With r²SCAN, we obtain for an interstitial H atom in monoclinic ZrO2 in P21/c, no. 14 (in the q = +1 charge state) a Bader charge of one Zr atom 2.7 Å from the defect center of 2.67 e, a Bader charge of one O atom 2.7 Å from the defect center of -1.30 e, a Bader charge of one O atom 2.8 Å from the defect center (lower value of the 2 types at that distance) of -1.36 e, a q_Bader(O) for one atom 2.8 Å from the defect center (higher of 2 distinct values at this distance) of -1.30 e, a Bader charge of one Zr atom 2.9 Å from the defect center of 2.66 e and a Bader charge of one O atom 2.9 Å from the defect center of -1.36 e.